DFT results

O migration (outward) at Mo₃Si(110) (Si termination), initial state: most stable subsurface site down to 2.15 Å, final state: most stable surface site, 1.5 O atoms nm⁻²; RPBE on rescaled rev-vdW-DF2 geometries (remark: not checked against measurements); overall barrier (without zero-point energy) 0.04 eV
gold–thallium neutral-atom pair in isolation, lowest state identified, spin-unrestricted SCF; scalar-relativistic r²SCAN; expectation value of S² (1.6 Å apart) 0.00; expectation value of S² (1.8 Å apart) 0.00; expectation value of S² (2 Å apart) 0.00; expectation value of S² (2.2 Å apart) 0.00; expectation value of S² (2.4 Å apart) 0.00
the gas-phase ion-pair formation e⁻ + Mo(C4H6)(CO)2 → Mo(CO)2⁻ + 1,3-C4H6⁺ + e⁻, ligand: butadiene; r²SCAN-D4//ωB97X-D3(BJ) (remark: not checked against measurements); thermochemical threshold energy at 0 K 10.23 eV
palladium silicide (P6̄2m), silicon-on-palladium antisite defect (SiPd), Pd sublattice, 3g sites; r²SCAN + dilute-defect thermodynamics (remark: not checked against measurements; the crystal distorts easily, so it may depend on the cell; may depend on the cell's size); effective formation energy at low temperature (stoichiometric crystal) 2.03 eV
Ti-site-substituted BaTiO₃ in the perovskite structure (3 Zr per 8 f.u.), stress-free monoclinic Cm structure, one SQS configuration; r²SCAN+rVV10 (remark: not checked against measurements); share of O in the valence band edge 0.99; share of Ti in the conduction band edge 0.79; share of Zr in the conduction band edge 0.11; share of O in the conduction band edge 0.08
parallel-aligned MoS₂ bilayer undergoing in-plane interlayer translation from AbA BcB to AbA CaC registry, biaxial strain ε = -4%, site order: bottom to top, uppercase = anion; rev-vdW-DF2 (remark: not checked against measurements); lattice constant (fixed at the lone layer's with this strain) 3.037 Å; change in the electrostatic potential step (vacuum above minus below) 93.8 mV; switchable 2D polarization (half the magnitude of the change in the vertical dipole per area) 0.415 pC/m; 2D elastic constant C11 of one layer 184.8 N/m; 2D elastic constant C12 of one layer 40.1 N/m
adsorbed CHF₃ on clean Pnma NiSi(010), with b the shortest cell edge, intact molecule, surface coverage 0.89 nm^-2; r²SCAN+rVV10 (remark: not checked against measurements; the thin slab distorts; the surface is metastable, as it has a lower form); adsorption energy (negative if bound) -0.27 eV
amorphous InGaZnO4 of low density (4.75 g/cm³), In atom (bonded to 5 O; 3.41 Å from the defect) at an O vacancy holding one H (charge +1; as H on metal; the missing O was bonded to 2 Ga and 1 Zn; nearest metals Zn at 2.0 Å, Ga at 2.5 Å, Ga at 3.3 Å, In at 3.6 Å and In at 3.7 Å); HSE06 on r²SCAN geometries (remark: such values missed their lab check, which had only other elements; a learned potential made the glass; includes a lasting rearrangement of the glass); quadrupole coupling C_Q of ¹¹⁵In 268 MHz